KIrO4 [I41/amd] by HSE06 -> magnetic moment 0.00 μ_B/atom
Cu2HfO4 [P-1] by r²SCAN -> highest magnetic moment on any atom 0.64 μB, μ0M 0.00 T, FM stabilisation energy against the most favourable competing order -51 meV per magnetic atom
MgGeO2(OH)2 [P21] by HSE06+D3 -> computed minimum direct band gap 5.69 eV, theoretical density 4.38 g/cm3, E_hull (compound itself excluded from the hull) 34 meV/atom
CaVSi2O6 [#15] by r²SCAN+U -> shear elastic modulus 65 GPa, elastic modulus 164 GPa
alpha-silver metavanadate by r²SCAN+rVV10 -> bulk modulus K 65 GPa
RhRu2O6 [#60] by r²SCAN -> theoretical density 7.15 g/cm3, E_hull (compound itself excluded from the hull) 52 meV/atom, cohesive energy (E_coh) 4.98 eV per atom, N(EF) 0.39 per eV per atom
AuScO [#129] by r²SCAN+rVV10 -> heat of formation -2.37 eV per atom
Mg2Sc3TiS8 [R-3m] by HSE06 (remark: the magnetic order is undecided) -> highest magnetic moment on any atom 0.81 μB, μ0M 0.04 T, FM stabilisation energy against the most favourable competing order -1 meV per magnetic atom
Ga2SiTe5 [#5] by r²SCAN+rVV10 -> heat of formation -0.23 eV per atom
Cs5InTe4 [#111] by r²SCAN+rVV10 -> V/N 67.6 Å³/atom
Ni2HfO4 [P-4m2] by r²SCAN+U -> highest magnetic moment on any atom 1.65 μB, μ0M 0.00 T, FM stabilisation energy against the most favourable competing order -110 meV per magnetic atom
MAB phase manganese aluminum boride by r²SCAN -> theoretical density 5.49 g/cm3, cohesive energy (E_coh) 4.88 eV per atom, N(EF) 0.355 per eV per atom
BiSc2AlTe5 [#194] by r²SCAN+rVV10 -> V/N 30.8 Å³/atom
beta-diniobium nitride [#162] by PBEsol+DMFT at 600 K with a fixed double counting, paramagnetic -> DMFT-calculated electronic gap of the paramagnet 0.0 eV, DMFT mass enhancement 1.10, Sommerfeld parameter γ per f.u. in dynamical mean-field theory (DMFT) 3.1 mJ/(mol K²), largest equal-time local moment along one axis in DMFT 1.68 μB, max. long-lived local moment mz (DMFT, PM phase) 0.07 μB; vs experiment: Nb2N (phase not stated): band gap 0 eV (a metal, no gap)
YWN3 [Cmme] by HSE06 -> computed Eg 2.56 eV
Cu2VO3 [#4] by r²SCAN+U (remark: the magnetic order is undecided) -> magnetic moment 0.17 μ_B/atom